Calculated properties

| Crystal | Case | Method | Remark | Result |
|---|---|---|---|---|
| oxygen vacancy near the a-Hf0.5Zr0.5O2/a-SiO2 interface | interface 1, depth 0.3 Å into a-Hf0.5Zr0.5O2, CN(Si) = 1, CN(Zr) = 1 | HSE06 | one site in one model | net spin moment (charge state +1) 1 μB; shortest distance across the vacancy, Si-Zr (charge state +1) 3.31 Å; largest Hirshfeld spin of one atom, on Si (charge state +1) 0.51 μB |
| wurtzite AlN with Er on 33.3% of the cation sites | stress-free, one quasi-random Al32Er16N48 cell | r2SCAN+rVV10 | - | mean Bader charge of Al 2.48 e; mean Bader charge of Er 1.89 e; mean Bader charge of N -2.29 e |
| first intermediate in the aqueous cleavage of the Sn-O bond of Sn(OH)3-OSn(OH)2CH3 (a cluster model of a tin-oxo resist) by H2O2 (keeping its O-O bond) | 3 further explicit waters, etchant at 1 mol/L, a path on which the metal first binds the new group; at this point: with the bond whole and a new group other than water on the metal | B3LYP-D4/C-PCM | - | Sn-O distance (bond to the leaving group) 2.184 Å |
| O-transfer step from adsorbed CCHCHCHCO to the Ni(111) surface, CCHCHCHCO* → CCHCHCHC* + O* | - | harmonic transition-state theory on RPBE//rev-vdW-DF2 | - | log10 of the forward rate constant in s⁻¹ (200 °C) 6.2; log10 of the forward rate constant in s⁻¹ (300 °C) 7.5; log10 of the forward rate constant in s⁻¹ (400 °C) 8.4; log10 of the backward rate constant in s⁻¹ (300 °C, per site at unit coverages) 0.1 |